Simulation summary

According to optB88-vdW, Nb<sub>3</sub>C<sub>2</sub> [P4/mbm, no. 127] (lattice fixed to that of Nb<sub>3</sub>B<sub>2</sub>) has an electronic DOS in a window of about ±0.2 eV centered on the Fermi energy of 0.490 states/eV per atom.
At the GGA-PBEsol level, Ti<sub>2</sub>MoNi [P4/mmm, no. 123] shows an electronic DOS in a window of about ±0.2 eV centered on the Fermi energy of 0.922 states/eV per atom, a G<sub>H</sub> of 50.43 GPa, a VRH Young's modulus of 138.0 GPa, an elastic stiffness coefficient c<sub>11</sub> of 255.8 GPa, an elastic stiffness coefficient c<sub>12</sub> of 163.6 GPa and an elastic stiffness coefficient c<sub>13</sub> of 111.9 GPa.
At the optB86b-vdW level, IrPt<sub>2</sub> [Immm, no. 71] shows an electronic DOS in a window of about ±0.2 eV centered on the Fermi energy of 1.706 states/eV per atom and a mean Fermi speed of 3.604 10⁵ m/s.
At the OFR2 level, BaCuO<sub>2</sub> (barium cuprate) [P4/mmm, no. 123] shows an electronic DOS in a window of about ±0.2 eV centered on the Fermi energy of 0.184 states/eV per atom and a mean Fermi speed of 6.677 10⁵ m/s.
At the OFR2 level, YZrF<sub>6</sub> [Fm-3m, no. 225] (uniaxial strain ε = +0.5% along [110]) shows an electronic DOS in a window of about ±0.2 eV centered on the Fermi energy of 0.958 states/eV per atom.
At the AM05 level, TiNbMoGa [P4mm, no. 99] shows an electronic DOS in a window of about ±0.2 eV centered on the Fermi energy of 0.428 states/eV per atom and a mean Fermi speed of 3.315 10⁵ m/s.
According to GGA-PBEsol, L12 TaRh<sub>3</sub> (ε = -3.6% along [110], all other strain components zero) has an electronic DOS in a window of about ±0.2 eV centered on the Fermi energy of 0.496 states/eV per atom, a mean Fermi speed of 5.576 10⁵ m/s, a strain energy per atom of 36.07 meV/atom and a uniaxial stress σ (positive in tension) of -23.51 GPa.
According to GGA-PBEsol, Ti<sub>2</sub>MoGe<sub>2</sub>Si<sub>4</sub> [C222, no. 21] has an electronic DOS in a window of about ±0.2 eV centered on the Fermi energy of 0.301 states/eV per atom, a G<sub>H</sub> of 133.6 GPa, a VRH Young's modulus of 315.5 GPa, a VRH Poisson's ratio of 0.181, a v<sub>L</sub> (polycrystal) of 7.638 km/s and a polycrystalline transverse sound velocity of 4.769 km/s.
At the r2SCAN meta-GGA level, Pd<sub>5</sub>Ni [P4/mmm, no. 123] shows an electronic DOS in a window of about ±0.2 eV centered on the Fermi energy of 1.124 states/eV per atom, a spin polarisation near the Fermi level of -56.51 % and a largest on-site spin moment of 1.099 μ_B.
At the r2SCAN meta-GGA level, Ti<sub>4</sub>TaCo<sub>3</sub> [P4/mmm, no. 123] (ε = +1.6% along [110], all other strain components zero) shows an electronic DOS in a window of about ±0.2 eV centered on the Fermi energy of 0.973 states/eV per atom, a strain energy per atom of 2.802 meV/atom and a uniaxial stress σ (positive in tension) of 4.069 GPa.
According to N12-SX, Ta<sub>5</sub>Si [R-3m, no. 166] has an electronic DOS in a window of about ±0.2 eV centered on the Fermi energy of 0.499 states/eV per atom.
At the r2SCAN meta-GGA level, VSn<sub>3</sub> [I4/mmm, no. 139] shows an electronic DOS in a window of about ±0.2 eV centered on the Fermi energy of 0.679 states/eV per atom, a mean Fermi speed of 4.714 10⁵ m/s and a spin polarisation near the Fermi level of 39.59 %.